| Formula | Theory | Remark | Energy of formation of the uncharged defect in molybdenum-rich conditions, with tantalum referred to body-centred cubic Ta and hydrogen to gaseous H2 [eV] | Energy of formation of the uncharged defect in sulfur-rich conditions, with tantalum referred to body-centred cubic Ta and hydrogen to gaseous H2 [eV] |
|---|---|---|---|---|
| free-standing 2H-MoS2 ML with Ta at one Mo site and an H atom adsorbed beside it | rev-vdW-DF2 | the same atoms are lower as another defect; a lower bound, as the guest's own compounds aren't counted; not checked against measurements | -0.02 | -2.70 |